Simulation summary

AlCdLiP₂ (space group I2₁2₁2₁) | an optimally tuned hybrid (PBE-based) | SR exact-exchange weight from optimal tuning: 24.0 % | ⟨r²⟩ − ⟨r⟩² of the Wannier function used for tuning: 3.50 Å²
In₂SeS (space group P3m1) | rev-vdW-DF2 | mean atomic volume: 33 Å^3/atom
W₅MgO₁₆ (space group Pc) | r2SCAN+U | bulk modulus B: 148 GPa
Fe₃CoN₄ (space group P4̄3m) | r2SCAN | maximum on-site magnetic moment: 2.99 μ_B | saturation magnetization: 0.17 T | magnitude of the spin polarization at the Fermi level: 34 % | energy of the lowest non-ferromagnetic order relative to the ferromagnetic state: -103 meV per magnetic atom